Calculated properties

- AgCa2Si (Imma): r2SCAN theoretical density 3.57 g cm⁻³, E_hull (compound itself excluded from the hull) 29 meV/atom, cohesion energy 3.37 eV per atom, total DOS at the Fermi energy 0.58 per eV per atom
- AgNaO4Sc2 (P-3m1): r2SCAN theoretical density 4.66 g cm⁻³, E_hull (compound itself excluded from the hull) 1 meV/atom, cohesion energy 5.73 eV per atom
- NaMgH3 (Pnma): r2SCAN theoretical density 1.52 g cm⁻³, E_hull (compound itself excluded from the hull) -16 meV/atom, cohesion energy 2.26 eV per atom
- Cl2S2Zn3 (Pmmm): r2SCAN theoretical density 3.38 g cm⁻³, E_hull (compound itself excluded from the hull) 42 meV/atom, cohesion energy 2.96 eV per atom
- AuHfPd2 (I4/mmm): PBE theoretical density 14.47 g cm⁻³, E_hull (compound itself excluded from the hull) -3 meV/atom, cohesion energy 4.96 eV per atom, total DOS at the Fermi energy 0.32 per eV per atom
- InKO2 (R-3m): r2SCAN theoretical density 5.33 g cm⁻³, E_hull (compound itself excluded from the hull) -117 meV/atom, cohesion energy 4.05 eV per atom
- CaNi4Th3 (Pmmn), spin polarization neglected: r2SCAN+rVV10 theoretical density 9.45 g cm⁻³, cohesion energy 5.45 eV per atom, total DOS at the Fermi energy 0.671 per eV per atom
- AcNaTe2 (Fm-3m): r2SCAN+rVV10 theoretical density 6.58 g cm⁻³, E_hull (compound itself excluded from the hull) 132 meV/atom, cohesion energy 4.01 eV per atom
- InO4Sb (I4_1md): r2SCAN+rVV10 theoretical density 6.83 g cm⁻³, E_hull (compound itself excluded from the hull) 40 meV/atom, cohesion energy 4.56 eV per atom; vs measured: InO4Sb (monoclinic): density = 6.89 g/cm³
- gamma''-NbNi3: r2SCAN theoretical density 9.26 g cm⁻³, E_hull (compound itself excluded from the hull) 7 meV/atom, cohesion energy 5.37 eV per atom, total DOS at the Fermi energy 0.38 per eV per atom
- Ac2Th5Si12 (P6/mmm): r2SCAN+rVV10 theoretical density 7.58 g cm⁻³, cohesion energy 5.71 eV per atom, total DOS at the Fermi energy 0.63 per eV per atom
- B10Ta4Zr (P6/mmm): r2SCAN theoretical density 10.96 g cm⁻³, E_hull (compound itself excluded from the hull) 45 meV/atom, cohesion energy 7.39 eV per atom, total DOS at the Fermi energy 0.26 per eV per atom
- AsB2Ir5Mg2 (P4/mbm): r2SCAN theoretical density 14.05 g cm⁻³, E_hull (compound itself excluded from the hull) 22 meV/atom, cohesion energy 5.89 eV per atom, total DOS at the Fermi energy 0.27 per eV per atom
- LiPt2 (Fd-3m): PBE theoretical density 12.83 g cm⁻³, E_hull (compound itself excluded from the hull) 52 meV/atom, cohesion energy 4.66 eV per atom, total DOS at the Fermi energy 0.36 per eV per atom
- Mg2PoSe (I-42d): r2SCAN+rVV10 theoretical density 4.54 g cm⁻³, E_hull (compound itself excluded from the hull) 30 meV/atom, cohesion energy 3.27 eV per atom
- CaH4KNa (P4/nmm): r2SCAN theoretical density 1.42 g cm⁻³, cohesion energy 2.30 eV per atom
- KSe2Zr (R-3m): r2SCAN theoretical density 4.69 g cm⁻³, E_hull (compound itself excluded from the hull) 11 meV/atom, cohesion energy 4.47 eV per atom, total DOS at the Fermi energy 0.47 per eV per atom
- Ba3CIr (Cmcm): r2SCAN+rVV10 theoretical density 5.20 g cm⁻³, cohesion energy 4.55 eV per atom, total DOS at the Fermi energy 0.565 per eV per atom
- CaO4S (I4_1/a): r2SCAN theoretical density 3.31 g cm⁻³, E_hull (compound itself excluded from the hull) 51 meV/atom, cohesion energy 5.07 eV per atom; vs measured: CaO4S (Cmcm): cohesive energy = 2887.8 kJ/mol, or 4.9883 eV per atom (298 K, standard enthalpy of atomisation); CaO4S (anhydrite, Cmcm): density = 2.98 g/cm³ (specific gravity)
- O14Pb3Si5Zn (P321): r2SCAN theoretical density 5.97 g cm⁻³, E_hull (compound itself excluded from the hull) 61 meV/atom, cohesion energy 5.60 eV per atom
- CaRhSi (Pnma): r2SCAN theoretical density 5.28 g cm⁻³, E_hull (compound itself excluded from the hull) 57 meV/atom, cohesion energy 4.91 eV per atom, total DOS at the Fermi energy 0.43 per eV per atom
- V7Pt (Pm-3): PBE theoretical density 8.32 g cm⁻³, E_hull (compound itself excluded from the hull) -16 meV/atom, cohesion energy 5.65 eV per atom, total DOS at the Fermi energy 1.30 per eV per atom
- BNi6Si2 (P-62m): r2SCAN theoretical density 7.74 g cm⁻³, E_hull (compound itself excluded from the hull) -16 meV/atom, cohesion energy 5.27 eV per atom, total DOS at the Fermi energy 0.41 per eV per atom
- 6R-TaSe2 (R3m): r2SCAN+rVV10 theoretical density 8.45 g cm⁻³, cohesion energy 5.51 eV per atom, total DOS at the Fermi energy 0.51 per eV per atom; vs measured: TaSe2 (2H, P63/mmc): density = 8.66 g/cm³
- CoCuGa3 (P-3m1): r2SCAN theoretical density 7.89 g cm⁻³, E_hull (compound itself excluded from the hull) -17 meV/atom, cohesion energy 3.62 eV per atom, total DOS at the Fermi energy 0.27 per eV per atom
- F4SnSr (P4/nmm): r2SCAN+rVV10 theoretical density 5.10 g cm⁻³, E_hull (compound itself excluded from the hull) 15 meV/atom, cohesion energy 4.85 eV per atom
- KOTl (C2/m): r2SCAN+rVV10 theoretical density 6.33 g cm⁻³, E_hull (compound itself excluded from the hull) -95 meV/atom, cohesion energy 3.17 eV per atom
- Cs3F6Y (Fm-3m): r2SCAN theoretical density 4.08 g cm⁻³, E_hull (compound itself excluded from the hull) 35 meV/atom, cohesion energy 4.68 eV per atom
- Na3O6Sc2Y (C2/m): r2SCAN theoretical density 3.85 g cm⁻³, E_hull (compound itself excluded from the hull) 18 meV/atom, cohesion energy 5.78 eV per atom
- CuNi7Sb2 (C2/m): r2SCAN theoretical density 9.73 g cm⁻³, cohesion energy 4.19 eV per atom, total DOS at the Fermi energy 0.674 per eV per atom
- KI (Pm-3m): r2SCAN+rVV10 theoretical density 3.62 g cm⁻³, E_hull (compound itself excluded from the hull) 41 meV/atom, cohesion energy 2.84 eV per atom; vs measured: KI (B1, Fm-3m): density = 3.13 g/cm³; KI (Fm-3m): cohesive energy = 527 kJ/mol, or 2.73 eV per atom (heats of formation)
- trigonal Bi2Mg3: r2SCAN theoretical density 5.84 g cm⁻³, E_hull (compound itself excluded from the hull) 7 meV/atom, cohesion energy 2.26 eV per atom; vs measured: density = 5.945 g/cm³ (298 K)